Computed values

[HSE] CuIn2AsSe2 (I-4m2), (100) facet, 4.2 Å thick film: theoretical band gap = 1.4 eV
[HSEsol] sodium lutetium chloride (Na3LuCl6) (R-3): theoretical band gap = 6.7 eV
[MS-PBEl] TaNiSi (R-3m), (10-11) surface, 6.6 Å film: theoretical band gap = 0.0 eV
[HSEsol] intermetallic TiNbZn6 (P4/mmm): theoretical band gap = 0.0 eV